First-principles data

the gas-phase dissociative electron attachment e⁻ + BCl → B⁻ + Cl was studied in B2GP-PLYP-D3(BJ)//ωB97X-D3(BJ) (remark: not checked against measurements), where its minimum energy thermochemically required for the reaction at 0 K equals 4.91 eV.
Within r2SCAN-D4//ωB97X-D3(BJ), the gas-phase dissociative ionization e⁻ + AlMe2(dmae) → AlMe2⁺ + dmae + 2 e⁻ (dmae: 2-dimethylaminoethoxo) (remark: not checked against measurements) is found to have a minimum energy thermochemically required for the reaction at 0 K of 11.68 eV.
Within PBE0-D3(BJ)//ωB97X-D3(BJ), the gas-phase dissociative ionization e⁻ + CuCp → Cu + Cp⁺ + 2 e⁻ (remark: not checked against measurements) is found to have a minimum energy thermochemically required for the reaction at 0 K of 10.39 eV.
the gas-phase electron-impact dissociative ionization TiOF + e⁻ → O⁺ + TiF + 2e⁻ was studied in ωB97M-V//ωB97X-D3(BJ) (remark: not checked against measurements), where its minimum energy thermochemically required for the reaction at 0 K equals 20.49 eV.
Within PBE0-D3(BJ)//ωB97X-D3(BJ), the gas-phase dissociative ionization e⁻ + Rh(EtCp)(C2H4)2 → Rh(C2H4)2⁺ + EtCp + 2 e⁻ (remark: not checked against measurements; a ground state's spin is unsure) is found to have a minimum energy thermochemically required for the reaction at 0 K of 10.23 eV.
the gas-phase dissociative ionization e⁻ + TiCpH → TiH + Cp⁺ + 2 e⁻ was studied in ωB97M-V//ωB97X-D3(BJ) (remark: not checked against measurements; unsure, as CCSD(T) disagrees), where its minimum energy thermochemically required for the reaction at 0 K equals 12.69 eV.
Within r2SCAN-D4//ωB97X-D3(BJ), the F⁻ + CF3CF2CFCF2CF3⁺ (rearranged) ion-pair channel of gas-phase C5F12 under electron impact (parent molecule: perfluoropentane) (remark: not checked against measurements) is found to have a minimum energy thermochemically required for the reaction at 0 K of 10.71 eV.
Within CCSD(T)//ωB97X-D3(BJ), electron-impact ion-pair formation of Rh⁺ and Br⁻ from gas-phase RhBr (remark: not checked against measurements; an atom's spin-orbit lowering may be too small) is found to have a minimum energy thermochemically required for the reaction at 0 K of 7.20 eV.
Within r2SCAN-D4//ωB97X-D3(BJ), the gas-phase electron-impact dissociative ionization MoOCl3 + e⁻ → O⁺ + MoCl3 + 2e⁻ (remark: not checked against measurements) is found to have a minimum energy thermochemically required for the reaction at 0 K of 19.99 eV.
Within PBE0-D3(BJ)//ωB97X-D3(BJ), the gas-phase ion-pair formation e⁻ + SeH(OEt) → SeH⁻ + OEt⁺ (rearranged) + e⁻ (remark: not checked against measurements) is found to have a minimum energy thermochemically required for the reaction at 0 K of 6.33 eV.
Within r2SCAN-D4//ωB97X-D3(BJ), the gas-phase ion-pair formation e⁻ + HfMeF3 → HfF3⁺ + CH3⁻ + e⁻ (remark: not checked against measurements) is found to have a minimum energy thermochemically required for the reaction at 0 K of 11.42 eV.
H atom loss on electron ionization of gaseous Si2H5Cl leaving a rearranged SiH2ClSiH2⁺ cation and 2 free electrons (parent molecule: chlorodisilane) was studied in r2SCAN-D4//ωB97X-D3(BJ) (remark: not checked against measurements), where its minimum energy thermochemically required for the reaction at 0 K equals 10.94 eV.